Nb2NiSe4 in P-3m1, scheme: MBD-FI, parts: layers by HSE06 without dispersion (on r²SCAN+rVV10's structures) -> E_exf (HSE06, no dispersion) -1.0 meV/Å²